First-principles data

At the r²SCAN+SOC level, CuSn₂Sb (space group R3m, #160) (same cell size and shape as AuSn₂Sb) shows a near-Fermi-level density of states (DOS, window half-width ≈ 0.2 eV) of 0.523 states/eV per atom and a Fermi-surface average of vF of 6.748 10⁵ m/s. At the TM level, C11b Cr₂Al (space group I4/mmm, #139) ((110) biaxial strain, ε∥ = +1.6%, ε⊥ = 0) shows a near-Fermi-level density of states (DOS, window half-width ≈ 0.2 eV) of 0.840 states/eV per atom, a Fermi-surface average of vF of 2.785 10⁵ m/s, a total energy per atom referenced to zero strain of 9.023 meV per atom and an avg. in-plane stress (+ = tension) of 7.114 GPa. At the rev-vdW-DF2 level, PtRh₂Al₄ (space group Cmmm, #65) shows a near-Fermi-level density of states (DOS, window half-width ≈ 0.2 eV) of 0.337 states/eV per atom. According to DFT-LDA, Ti₂CoAl₃ (space group R3̄m, #166) (P = 4 GPa) has a near-Fermi-level density of states (DOS, window half-width ≈ 0.2 eV) of 1.039 states/eV per atom. At the DFT (PBEsol) level, Ta2AlC MAX phase (space group P63/mmc) (+2.4% biaxial strain in the (10-10) plane) shows a near-Fermi-level density of states (DOS, window half-width ≈ 0.2 eV) of 0.348 states/eV per atom, a total energy per atom referenced to zero strain of 18.77 meV per atom and an avg. in-plane stress (+ = tension) of 8.479 GPa. According to r²SCAN+SOC, orthorhombic SrCuO₂ (under biaxial strain of -1% in the (010) plane) (remark: doubtful: a missing or small moment may come from starting with too little spin, or none) has a near-Fermi-level density of states (DOS, window half-width ≈ 0.2 eV) of 0.169 states/eV per atom. According to DFT-LDA, NiAs-type AlP (space group P63/mmc) (at 2 GPa) has a near-Fermi-level density of states (DOS, window half-width ≈ 0.2 eV) of 0.167 states/eV per atom and a Fermi-surface average of vF of 6.165 10⁵ m/s. According to N12, Ni₂C (space group P6̄2m, #189) has a near-Fermi-level density of states (DOS, window half-width ≈ 0.2 eV) of 0.379 states/eV per atom.